DFT results

According to RPBE, Pb segregated at the Σ5 (310)[001] symmetric tilt grain boundary in bcc Mo (1 solute atom per 0.78 nm²) (remark: only its sign in r2SCAN was checked against measurements) has an effect of solute on work of separation, per solute atom, Rice-Wang (positive = cohesion-enhancing, negative = embrittling), ground-state solute site on either fracture surface of -2.96 eV.